Calculated properties

formula	system	functional	remark	result
amorphous In-Ga-Zn-O (In:Ga:Zn = 1:3:6)	O atom (bonded to 2 In and 2 Zn; 2.80 Å from the defect) at an O vacancy holding one H (charge -1; as H on metal; the missing O was bonded to 3 In and 1 Zn; nearest metals In at 2.1 Å, Zn at 2.3 Å, In at 2.4 Å, In at 2.4 Å and In at 3.1 Å)	DFT-r2SCAN	such values missed their lab check; a learned potential made the glass; it may ionize in a larger cell; metals trap two of the electrons, and in HSE06 such forms are almost never as stable as charge +1	¹⁷O NMR quadrupolar coupling parameter C_Q 3.39 MHz; EFG asymmetry parameter η 0.54
Ga-Zn-O in the amorphous phase (Ga:Zn at. ratio 1:5)	O atom (bonded to 1 Ga and 3 Zn; 3.49 Å from the defect) at interstitial H (charge -1; as H on metal; nearest metals Zn at 1.7 Å, Zn at 2.0 Å, Zn at 2.4 Å, Zn at 2.5 Å and Zn at 2.9 Å)	LAK on r2SCAN geometries	such values missed their lab check; a learned potential made the glass; usually not the lowest form at this charge	¹⁷O NMR quadrupolar coupling parameter C_Q -3.01 MHz
amorphous InGaZnO4	O atom (bonded to 1 In and 2 Ga; 3.79 Å from the defect) at an O vacancy holding one H (charge -1; as H on metal; the missing O was bonded to 2 Ga and 1 Zn; nearest metals Ga at 1.5 Å, Ga at 1.5 Å, Zn at 2.0 Å, Zn at 3.8 Å and In at 3.8 Å)	DFT-r2SCAN	such values missed their lab check; a learned potential made the glass; metals trap two of the electrons, and in HSE06 such forms are almost never as stable as charge +1	¹⁷O NMR quadrupolar coupling parameter C_Q 5.04 MHz; EFG asymmetry parameter η 0.50
amorphous In-Ga-Zn-O (In:Ga:Zn = 4:2:3)	O atom (bonded to 2 In and 1 Ga; to 1 In, 1 Ga and 1 Zn without the defect; 3.29 Å from the defect) at an O vacancy (charge +2; the missing O was bonded to 1 In, 1 Ga and 1 Zn; nearest metals In at 2.3 Å, Zn at 2.7 Å, Zn at 2.7 Å, Ga at 3.2 Å and Ga at 3.4 Å)	HSE06 on r2SCAN geometries	such values missed their lab check; a learned potential made the glass; includes a lasting rearrangement of the glass	¹⁷O NMR quadrupolar coupling parameter C_Q 5.63 MHz
In-Zn-O in the amorphous phase (In:Zn at. ratio 1:3)	O atom (bonded to 2 In and 1 Zn at 1.94 to 2.14 Å), defect-free, quenched sample 5	HSE06 on r2SCAN geometries	such values missed their lab check; a learned potential made the glass; the sign means little, as η is near 1	¹⁷O NMR quadrupolar coupling parameter C_Q 4.02 MHz
In-Zn-O in the amorphous phase (In:Zn at. ratio 1:2)	O atom (bonded to 2 In and 2 Zn at 1.99 to 2.16 Å) (the lower in coupling of 2 such), defect-free, quenched sample 3	HSE06 on r2SCAN geometries	such values missed their lab check; a learned potential made the glass	¹⁷O NMR quadrupolar coupling parameter C_Q 1.27 MHz
am-In₂O₃	O atom (bonded to 4 In at 2.16 to 2.34 Å), defect-free, quenched sample 7	HSE06 on r2SCAN geometries	such values missed their lab check; a learned potential made the glass	¹⁷O NMR quadrupolar coupling parameter C_Q 4.05 MHz
amorphous In-Ga-Zn-O (In:Ga:Zn = 2:1:3)	O atom (bonded to 2 Ga and 1 Zn; 2.61 Å from the defect) at an O vacancy holding one H (charge -1; as H on metal; the missing O was bonded to 2 In and 2 Zn; nearest metals In at 1.4 Å, In at 2.3 Å, Zn at 2.4 Å, Zn at 3.1 Å and Zn at 3.1 Å)	DFT-r2SCAN	such values missed their lab check; a learned potential made the glass; it may ionize in a larger cell; metals trap two of the electrons, and in HSE06 such forms are almost never as stable as charge +1	¹⁷O NMR quadrupolar coupling parameter C_Q 5.85 MHz; EFG asymmetry parameter η 0.64
amorphous In-Ga-Zn-O (In:Ga:Zn = 5:1:6)	O atom (bonded to 3 In and 1 Zn; 3.60 Å from the defect) at an O vacancy holding one H (charge +1; as H on metal; the missing O was bonded to 2 In and 2 Zn; nearest metals In at 1.8 Å, In at 2.1 Å, Zn at 2.4 Å, Zn at 2.7 Å and Zn at 2.9 Å)	LAK on r2SCAN geometries	such values missed their lab check; a learned potential made the glass; includes a lasting rearrangement of the glass	¹⁷O NMR quadrupolar coupling parameter C_Q -1.83 MHz
In-Ga-O in the amorphous phase (In:Ga at. ratio 1:2)	O atom (bonded to 2 In and 1 Ga; 3.03 Å from the defect) at an O vacancy holding two H (charge 0; as two H on metals; the missing O was bonded to 2 In and 1 Ga; nearest metals Ga at 1.9 Å, Ga at 2.7 Å, In at 2.9 Å, Ga at 3.2 Å and In at 3.3 Å)	LAK on r2SCAN geometries	such values missed their lab check; a learned potential made the glass	¹⁷O NMR quadrupolar coupling parameter C_Q 5.62 MHz
In-Ga-O in the amorphous phase (In:Ga at. ratio 1:5)	O atom (bonded to 3 Ga; 3.53 Å from the defect) at interstitial H (charge -1; as H on metal; nearest metals Ga at 1.5 Å, Ga at 2.3 Å, Ga at 2.9 Å, Ga at 3.3 Å and In at 3.4 Å)	DFT-r2SCAN	such values missed their lab check; a learned potential made the glass; usually not the lowest form at this charge	¹⁷O NMR quadrupolar coupling parameter C_Q 4.97 MHz; EFG asymmetry parameter η 0.49
Ga-Zn-O in the amorphous phase (Ga:Zn at. ratio 2:1)	O atom (bonded to 1 Ga and 3 Zn; 3.44 Å from the defect) at interstitial H (charge +1; as a hydroxyl; nearest metals Ga at 2.3 Å, Zn at 2.6 Å, Zn at 2.6 Å, Ga at 3.1 Å and Zn at 3.1 Å)	LAK on r2SCAN geometries	such values missed their lab check; a learned potential made the glass	¹⁷O NMR quadrupolar coupling parameter C_Q 3.35 MHz